DFT results

Task: estimate the r²SCAN result for GeIn2Te4 (I-4m2).
Answer: density of states within about 0.2 eV of the Fermi level 0.520 states/eV per atom

Q: What does r²SCAN give for Co3Ni3Sn2 (R3m)?
A: The net moment is 0.67 μB/atom.

Q: What does GGA-PBEsol give for InSiGe2C3N (Pm)?
A: The bulk modulus is 179 GPa.

Q: What does GGA-PBEsol give for Cs2SnBr4I2 (I4/mmm)?
A: The elastic constant C33 is 14.50 GPa, the elastic constant C44 is 7.66 GPa, the Poisson's ratio (Hill average) is 0.281, the longitudinal speed of sound in a polycrystal is 1.992 km/s, the transverse speed of sound in a polycrystal is 1.100 km/s and the elastic Debye temperature is 108.6 K.

Q: What does HISS give for Cu5Zn4Pb (P4/mmm)?
A: The theoretical band gap is 0.00 eV.

Q: What does EAM (force field) give for Cu3Co (Immm)?
A: The volume is 12.1 Å³/atom.

Q: What does GGA-PBEsol give for LiIn3As2S2 (P-4m2)?
A: The elastic constant C13 is 36.14 GPa, the elastic constant C33 is 49.03 GPa, the elastic constant C44 is 27.57 GPa, the Poisson's ratio (Hill average) is 0.300, the longitudinal speed of sound in a polycrystal is 3.982 km/s and the transverse speed of sound in a polycrystal is 2.129 km/s.

In the lab, URhGa5 (P4/mmm) shows a = 4.299, c = 6.8 Å (HoGa5Co type).
Task: estimate the GGA-PBEsol result for URhGa5 (P4/mmm).
Answer: lattice constant a 4.258 Å, lattice constant c 6.684 Å, density 9.450 g/cm³ and mean distance to the nearest neighbour 2.634 Å

Q: What does rVV10 give for ZrWSe4 (P2/m)?
A: The lowest optical phonon at the zone centre (negative if imaginary) is 63.67 cm⁻¹.

Task: estimate the r²SCAN result for CeNiSi (P63/mmc).
Answer: lattice constant a 4.082 Å, lattice constant c 7.725 Å, density 6.760 g/cm³ and mean distance to the nearest neighbour 2.587 Å

Q: What does r²SCAN give for Mn2FePt9 (P-3m1)?
A: The volume is 14.9 Å³/atom.

Task: estimate the r²SCAN result for HfZr3Ti4Ge4 (Amm2).
Answer: lattice constant a 5.378 Å, lattice constant b 5.378 Å, lattice constant c 14.92 Å, density 7.190 g/cm³, mean distance to the nearest neighbour 2.730 Å and shortest distance from Hf to its first shell of neighbours 2.780 Å

Task: estimate the PBEsol+U+D3(BJ) result for GdSc2ZnN (P4/mmm) (remark: without LO-TO splitting).
Answer: top optical phonon 486 cm-1

Task: estimate the optB86b-vdW result for InGa6N4As3 (R3m).
Answer: density of states within about 0.4 eV of the Fermi level 0.109 states/eV per atom

Task: estimate the HSE result for Rb2K2AgAuP2 (Pm).
Answer: volume 30.2 Å³/atom

Q: What does TM give for LaMnNP (P4/nmm) (ferromagnetic (110) sheets with alternating magnetization)?
A: The density of states within about 0.4 eV of the Fermi level is 0.499 states/eV per atom and the largest spin moment on one atom is 0.792 μB.